Computed values

Crystal	Symmetry	Case	Theory	Remark	Result
NdS₃	#63	under an applied pressure of 2 GPa	rev-vdW-DF2	-	lattice constant a 3.725 angstrom; lattice parameter b 22.77 angstrom; lattice parameter c 3.724 angstrom; density 5.055 g/cm³; average distance from each atom to its closest neighbor 2.697 angstrom; minimum first-shell distance around Nd 2.760 angstrom
PbIn2SnO6	R-3	at 6 GPa	TM	doubtful	hole effective mass mh* harmonically averaged over directions 1.472 m_e
CrIr₂Rh	#123	-	revTPSS	-	electronic density of states near the Fermi level (within about 0.2 eV) 0.769 states/eV per atom; avg. Fermi velocity vF 5.311 10⁵ m/s; degree of spin polarisation around EF 41.29 %; largest on-site spin moment 1.955 μB
Mn2GeSe4	I-42m	-	r2SCAN	doubtful: it relaxed to a cell whose proportions differ from the given one's by over 8%	isotropic shear modulus μ (Hill approximation) 13.40 GPa; polycrystalline Young's modulus (Hill) 35.18 GPa; largest on-site spin moment 4.350 μB; Poisson's ratio from the Hill-averaged bulk and shear moduli 0.313; speed of sound (longitudinal, polycrystalline) 3.312 km/s